Simulation summary

amorphous In-Zn oxide (In:Zn = 2:1), In atom (with a share of the trapped electrons; neighbours O at 2.05, 2.17, 2.19 and 2.40 Å; nearest metal In at 2.94 Å; 1.55 Å from the defect) at an O vacancy (charge 0; the missing O was bonded to 2 In and 1 Zn; nearest metals In at 1.5 Å, In at 1.9 Å, Zn at 2.1 Å, Zn at 3.6 Å and In at 3.6 Å)
functional: r²SCAN
remark: a learned potential made the glass; includes a lasting rearrangement of the glass
increase in s-electron count within the atomic sphere relative to the same atom without the defect: 0.09

amorphous In-Ga oxide (In:Ga = 1:1), In atom (with a share of the trapped electrons; neighbours O at 2.13, 2.14, 2.24 and 2.35 Å; nearest metal In at 2.79 Å; 2.84 Å from the defect) at interstitial H (charge -1; as a hydroxyl; nearest metals Ga at 2.6 Å, In at 2.7 Å, In at 2.9 Å, In at 2.9 Å and Ga at 2.9 Å)
functional: r²SCAN
remark: a learned potential made the glass; metals trap two of the electrons, and in HSE06 such forms are almost never as stable as charge +1
increase in s-electron count within the atomic sphere relative to the same atom without the defect: 0.14

amorphous phase of In-Ga-Zn-O with 1:3:2 cation stoichiometry, Ga atom (with a share of the trapped electrons; neighbours O at 1.86, 1.90, 1.91 and 2.10 Å; nearest metal In at 2.74 Å; 1.76 Å from the defect) at an O vacancy (charge 0; the missing O was bonded to 1 In and 2 Ga; nearest metals Ga at 1.8 Å, In at 1.8 Å, Ga at 2.8 Å, Ga at 3.3 Å and Zn at 3.3 Å)
functional: r²SCAN
remark: a learned potential made the glass
increase in s-electron count within the atomic sphere relative to the same atom without the defect: 0.05

amorphous gallium zinc oxide with an atomic Ga:Zn ratio of 2:1, Ga atom (with a share of the trapped electrons; neighbours O at 1.90, 1.98, 2.03 and 2.18 Å; nearest metal Ga at 2.53 Å; 1.55 Å from the defect) at an O vacancy with one H 2.6 Å away (charge -1; as H on metal; the missing O was bonded to 3 Ga; the metals nearest to the vacant site are Ga at 1.4 Å, Ga at 1.6 Å, Ga at 2.2 Å, Ga at 3.4 Å and Zn at 3.4 Å)
functional: r²SCAN
remark: a learned potential made the glass; metals trap two of the electrons
increase in s-electron count within the atomic sphere relative to the same atom without the defect: 0.09

amorphous In-Ga-Zn oxide (In:Ga:Zn = 1:1:4), Zn atom (with a share of the trapped electrons; neighbours O at 2.01, 2.02 and 2.03 Å; nearest metal Zn at 2.59 Å; 4.01 Å from the defect) at interstitial H (charge -1; as a hydroxyl; nearest metals Zn at 2.3 Å, Zn at 2.5 Å, Zn at 2.5 Å, Zn at 2.6 Å and Ga at 2.9 Å)
functional: r²SCAN
remark: a learned potential made the glass; it may ionize in a larger cell; metals trap two of the electrons, and in HSE06 such forms are almost never as stable as charge +1; includes a lasting rearrangement of the glass
increase in s-electron count within the atomic sphere relative to the same atom without the defect: 0.08

amorphous In-Ga-Zn oxide (In:Ga:Zn = 1:3:6), Ga atom (with a share of the trapped electrons; neighbours O at 1.87, 1.89 and 2.01 Å; nearest metal Zn at 2.66 Å; 1.46 Å from the defect) at an O vacancy with one H 2.3 Å away (charge -1; as H on metal; the missing O was bonded to 1 Ga and 3 Zn; the metals nearest to the vacant site are Ga at 1.5 Å, Zn at 1.7 Å, Zn at 1.7 Å, Zn at 2.6 Å and In at 3.4 Å)
functional: r²SCAN
remark: a learned potential made the glass; metals trap two of the electrons, and in HSE06 such forms are almost never as stable as charge +1
increase in s-electron count within the atomic sphere relative to the same atom without the defect: 0.10

amorphous indium zinc oxide with an atomic In:Zn ratio of 1:2, In atom (with a share of the trapped electrons; neighbours O at 2.16, 2.17, 2.22 and 2.34 Å; nearest metal Zn at 2.80 Å; 1.85 Å from the defect) at an O vacancy holding one H (charge -1; as H on metal; the missing O was bonded to 2 In and 2 Zn; nearest metals In at 1.9 Å, Zn at 2.1 Å, Zn at 2.1 Å, In at 2.2 Å and Zn at 3.5 Å)
functional: r²SCAN
remark: a learned potential made the glass; it may ionize in a larger cell; metals trap two of the electrons, and in HSE06 such forms are almost never as stable as charge +1
increase in s-electron count within the atomic sphere relative to the same atom without the defect: 0.12

In2O3 with an amorphous structure, In atom (with a share of the trapped electrons; neighbours O at 2.04, 2.07, 2.09 and 2.12 Å; nearest metal In at 3.14 Å; 5.09 Å from the defect) at interstitial H (charge -1; as a hydroxyl; nearest metals In at 2.5 Å, In at 2.7 Å, In at 2.9 Å, In at 2.9 Å and In at 3.1 Å)
functional: r²SCAN
remark: a learned potential made the glass; the structure isn't a minimum in HSE06; it may ionize in a larger cell; metals trap two of the electrons, and in HSE06 such forms are almost never as stable as charge +1
increase in s-electron count within the atomic sphere relative to the same atom without the defect: 0.04

amorphous gallium zinc oxide with an atomic Ga:Zn ratio of 1:5, Zn atom (with a share of the trapped electrons; neighbours O at 1.87 and 2.02 Å; nearest metal Zn at 2.44 Å; 3.09 Å from the defect) at interstitial H (charge -1; as a hydroxyl; nearest metals Zn at 2.4 Å, Zn at 2.5 Å, Zn at 2.5 Å, Zn at 2.8 Å and Zn at 3.1 Å)
functional: r²SCAN
remark: a learned potential made the glass; it may ionize in a larger cell; metals trap two of the electrons, and in HSE06 such forms are almost never as stable as charge +1
increase in s-electron count within the atomic sphere relative to the same atom without the defect: 0.11